Calculated properties

* the reaction MoO2(acac)2* → MoO2(CH3C(O)CC(CH3)O)(acac)* + H* on Mo(110) precovered with 14.3 Zn per nm², 1.75 nm² cell, acac: acetylacetonate: RPBE//rev-vdW-DF2 (remark: it binds differently on the clean surface) transition-state energy relative to that on the clean surface, both referenced to the gas phase 4.47 eV